First-principles data

DFT-LDA run on Sc-doped m-Hf0.5Zr0.5O2 (P21/c), 6.25 cat% Sc, with 1.56% compensating O vacancies, polar-phase (001) in-plane lattice, ε_∥ = 0%, this phase in its lowest-energy epitaxial orientation, single quasirandom Hf15Zr15Sc2O63 supercell (remark: not checked against measurements) finished: relative energy (polar Pca2_1 film = 0) = -37.7 meV per formula unit
RPBE//rev-vdW-DF2 run on the reaction CH2C(C)CH* → CH2CC* + CH* on Ru(10-11) finished: E_TS − E_IS, with the adsorbed reactant as initial state = 0.67 eV
PBEsol on HSE06 geometries run on silicon-I, Ti(i), charge +2, spin 1, about C3v symmetry, nucleus: Si with 4 Si at 2.34 to 2.36 Å, 4.82 Å from the atom with the most spin, mean of 3 alike finished: atomic spin population (Voronoi partitioning) = 0.012 electrons
RPBE at r2SCAN's lattice run on 4H-silicon carbide (P63mc), H(i)–P(C) pair, 4H polytype, charge 0, Cs symmetry, local vibrational mode: the highest of 3, mainly a stretch of Si-H finished: ν_harm = 1950 cm⁻¹
DFT (r2SCAN) run on (O2)_i in a-GaZnO (Ga:Zn = 1:5), site by a void, relaxed structure for q = 0: triplet O2, r(O–Zn) = 2.47 Å at one end, no O–metal bond at the other (remark: a learned potential made the glass; not checked against measurements, and a related check on crystals missed; one site in one model; includes a lasting rearrangement of the glass) finished: transition level ε(0/2−) measured down from the CBM = 0.66 eV, transition level ε(−/2−) measured down from the CBM = 0.80 eV
r2SCAN-D4//ωB97X-D3(BJ) run on gas-phase dissociative ionization e⁻ + ZrCl2(NMe2)2 → ZrCl(NMe2)2 + Cl⁺ + 2 e⁻ (remark: not checked against measurements) finished: thermochemical threshold E_th(0 K) = 18.23 eV
HSE06 ΔSCF run on amorphous HfO2 on amorphous InGaZn4O7, O atom (bonded to 1 H at 0.97 Å, 2 Zn at 2.10 to 2.12 Å and 1 Hf at 2.25 Å; bonded to the added H; 1.3 Å into the amorphous InGaZn4O7 from the interface) at an O vacancy with added 2 H (charge +4; 1.2 Å into the amorphous InGaZn4O7 from the interface) in a stack (remark: atoms' shifts narrowly missed their lab check; one small model of the interface; includes a wider rearrangement of the stack; the passivant doesn't stay bonded at the defect) finished: O 1s BE shift vs. the same atom without the defect = 2.95 eV
ωB97M-V/C-PCM//B3LYP-D4 run on H3PO4-promoted Si–N hydrolysis of the silicon nitride model cluster Si(NH2)F2-NHSiH3 in water, 3 added explicit waters, c(etchant) = 1 mol/L, along the associative path (remark: this method missed its lab check; the change with temperature is unreliable; probably overstates the barrier, as another protonated group would leave first; ωB97M-V's Si-N barriers are far below those from measured etch rates) finished: log10 of the Eyring rate constant per bond (s⁻¹) at 80 °C and 1 M etchant = 1.8, log10 of the Eyring rate constant per bond (s⁻¹) at 160 °C and 1 M etchant = 3.8
B2GP-PLYP-D3(BJ)//ωB97X-D3(BJ) run on e + GaOI → O + GaI+ + 2e (dissociative ionization, gas phase) (remark: not checked against measurements) finished: thermochemical threshold E_th(0 K) = 12.33 eV
hybrid DFT (HSE06) run on zinc blende gallium(III) phosphide (F-43m), P(Ga), minimum-energy configuration at every charge state (remark: not checked against measurements) finished: ΔV_rel (q = +2, E_F = E_V) = -2.0 Å^3, relaxation volume (charge state +2, electron reservoir at the CBM) = -8.4 Å^3, sensitivity of the defect formation energy to biaxial tensile strain in the (001) plane, charge state +2, electron chemical potential at the VBM = 12 meV/%, strain sensitivity of the charged-state formation energy at the VBM, q = +2, uniaxial tensile stress along [110], signed per unit tensile strain = 6 meV/%
LAK on r2SCAN geometries run on amorphous InGaZnO4, O atom (neighbours Ga at 1.93 Å (which has 4 O), Zn at 2.01 Å (5 O), Zn at 2.06 Å (4 O), In at 2.23 Å (6 O); 3.59 Å from the defect) at an O vacancy (charge +2; the missing O was bonded to 1 In and 3 Zn; nearest metals Zn at 2.0 Å, In at 2.2 Å, Zn at 2.4 Å, Zn at 2.7 Å and Zn at 3.3 Å) (remark: such values missed their lab check; a learned potential made the glass; includes a lasting rearrangement of the glass) finished: ¹⁷O NMR quadrupolar coupling parameter C_Q = -2.39 MHz, quadrupolar asymmetry parameter η_Q = 0.79
r2SCAN+rVV10 run on adsorption system of HfI4 on hydroxylated ZrO2(-111) (monoclinic phase), 4.5 bridging OH nm^-2, coverage 0.75 × 10¹⁴ cm⁻², molecular state (remark: a bond of the surface opens) finished: shortest bond from adsorbate I to surface Zr = 3.34 Å, shortest bond from adsorbate Hf to surface O = 2.06 Å, shortest hydrogen bond donated by surface O-H groups, H···I distance = 2.38 Å, largest Δr(Hf–I) upon adsorption = 0.255 Å
r2SCAN+rVV10 run on tBuCOOH adsorbed on TiN(111), with a full layer of NH in the places of the next N, coverage 1.08 × 10¹⁴ cm⁻², molecular state (remark: not checked against measurements; an idealized termination) finished: adsorption energy (negative if bound) = -0.67 eV
HSE06-D3(BJ)//r2SCAN+rVV10 run on fluorinated monoclinic HfO2(-111), with 18.3 F per nm², reaction Hf* + F* + HI(g) → HfI* + HF(g) at a top Hf atom (originally bonded to already come out onto the surface, 6.3 Å from its site, and has 6 F), in a rebuilt form of the surface, 1.31 nm² cell (remark: not checked against measurements; the surface has many rebuilt forms, and lower ones may exist; the surface is metastable, as it has a lower form) finished: energy of reaction for ligand uptake = 0.24 eV
RPBE//rev-vdW-DF2 run on protonation of adsorbed acac by N2H4* to form Hacac* and NH2NH* on Rh(211), Hacac: acetylacetone (enol), acac: acetylacetonate (remark: not checked against measurements) finished: reaction energy with each species adsorbed separately = 0.00 eV
r2SCAN+rVV10 + harmonic transition-state theory on rescaled rev-vdW-DF2 geometries and vibrations run on inward hopping of O at the Cu (111) facet, 2.0 O atoms per nm², from the lowest-energy adsorption site to the lowest-energy subsurface site at depth ≤ 2.15 Å finished: log₁₀(k/s⁻¹) at 200 °C = -4.8, log₁₀(k/s⁻¹) at 300 °C = -1.7, log₁₀(k/s⁻¹) at 400 °C = 0.4